First-principles data

uzonite (tetraarsenic pentasulfide), (011) surface by r2SCAN+rVV10 → surface energy 0.17 J/m2